When an I atom (bonded to Si) of intact adsorbed SiH2I2 on Si(100)(2×1) with 0.5 ML NH₂ and 0.5 ML H paired on each dimer, with NH₂ confined to one side of the row (coverage 0.85 per nm²) is calculated with r2SCAN ΔSCF on r2SCAN+rVV10 geometries (remark: its lab check passed, but had no case like this; at best metastable, as a reacted form is lower), the I 3d5/2 core-level binding energy (CLBE, from the surface's pre-adsorption vacuum level, aligned to one measured peak) is 624.21 eV.
We ran PBEsol ΔSCF on r2SCAN+rVV10 geometries on an I atom (bonded to Hf; one of 2 alike) of intact adsorbed HfI4 on hydroxylated monoclinic ZrO2(-111), with 4.5 bridging OH per nm² (coverage 0.75 per nm²) (remark: its lab check passed, but had no case like this; a bond of the surface opens) and found that its I 3d5/2 core-level binding energy (CLBE, from the surface's pre-adsorption vacuum level, aligned to one measured peak) is 623.45 eV.
We ran HSE06 ΔSCF on r2SCAN+rVV10 geometries on an I atom (bonded to Ge of the surface; one of 2 alike) of reacted SiI4 (split into I2Si (on Ge) and 2 × I (on Ge)) on unpassivated germanium (100) in the p(2×2) tilted-dimer structure (coverage 0.78 per nm²) (remark: its lab check passed, but had no case like this; other products may be lower) and found that its I 3d5/2 core-level binding energy (CLBE, from the surface's pre-adsorption vacuum level, aligned to one measured peak) is 623.83 eV.
When an I atom (bonded to 3 Rh of the surface) of reacted TiI4 (split into I3Ti (on Rh) and I (on Rh)) on clean (111) surface of rhodium (coverage 1.01 per nm²) is calculated with PBEsol ΔSCF on r2SCAN+rVV10 geometries (remark: its lab check passed, but had no case like this; other products may be lower), the I 3d5/2 BE (vs. EF, one-point calibration to experiment) is 619.77 eV.
When an I atom (in H2ISi; bonded to Si) of reacted SiH2I2 (split into FH2ISi (with F from the slab, with no bond to the surface) and I (on Zn)) on ZnO(101̄0) (wurtzite), fluorinated, 11.9 F per square nanometre (coverage 0.75 per nm²) is calculated with PBEsol ΔSCF on r2SCAN+rVV10 geometries (remark: its lab check passed, but had no case like this; the surface is metastable, as it has a lower form; other products may be lower), the I 3d5/2 core-level binding energy (CLBE, from the surface's pre-adsorption vacuum level, aligned to one measured peak) is 626.27 eV.
We ran r2SCAN ΔSCF on r2SCAN+rVV10 geometries on an I atom (bonded to Hf, and to 2 Co of the surface; one of 3 alike) of intact adsorbed HfI4 on bare Co(0001) (coverage 1.19 per nm²) (remark: its lab check passed, but had no case like this) and found that its I 3d5/2 BE (vs. EF, one-point calibration to experiment) is 619.99 eV.
We ran r2SCAN ΔSCF on r2SCAN+rVV10 geometries on an I atom (bonded to Hf; accepting an H bond from N; one of 3 alike) of intact adsorbed HfI4 on amorphous Si2N2O with 1.7 NH2, 3.4 OH and 3.4 NH per nm² (coverage 0.85 per nm²) (remark: its lab check passed, but had no case like this; one small patch, and a learned potential made the glass; the surface is metastable, as it has a lower form; a bond of the surface opens) and found that its I 3d5/2 core-level binding energy (CLBE, from the surface's pre-adsorption vacuum level, aligned to one measured peak) is 623.78 eV.
We ran PBEsol ΔSCF on r2SCAN+rVV10 geometries on an I atom (in I2Ti; bonded to Ti; accepting an H bond from O; one of 2 alike) of the adsorbed product of the step O-H* + O-TiI3* → (O)2TiI2* + HI (earlier: TiI4 binds at O-H and loses I as HI) on (001)-oriented anatase TiO₂ after surface hydroxylation (4.7 × 10¹⁴ terminal OH groups/cm²) (coverage 0.78 per nm²) (remark: its lab check passed, but had no case like this; the real surface's full reconstruction is left out; the product may have lower forms) and found that its I 3d5/2 core-level binding energy (CLBE, from the surface's pre-adsorption vacuum level, aligned to one measured peak) is 625.09 eV.
We ran r2SCAN ΔSCF on r2SCAN+rVV10 geometries on an I atom (in I3Ti; bonded to Ti, and to Ir of the surface; one of 2 alike) of reacted TiI4 (split into I3Ti (on Ir and O) and I (on Ir)) on Ir(111), with a quarter layer of O in fcc hollows (2×2) (coverage 0.98 per nm²) (remark: its lab check passed, but had no case like this; other products may be lower) and found that its I 3d5/2 BE (vs. EF, one-point calibration to experiment) is 618.89 eV.
We ran HSE06 ΔSCF on r2SCAN+rVV10 geometries on an I atom (bonded to Ti, and to Al of the surface; I-Ti 2.88 Å, I-surface Al 2.61 Å) of intact adsorbed TiI4 on pristine (0001) facet of α-phase Al₂O₃ (coverage 0.73 per nm²) (remark: its lab check passed, but had no case like this; partly dissociated, with a bond stretched by over 18%; at best metastable, as a reacted form is lower) and found that its I 3d5/2 core-level binding energy (CLBE, from the surface's pre-adsorption vacuum level, aligned to one measured peak) is 625.19 eV.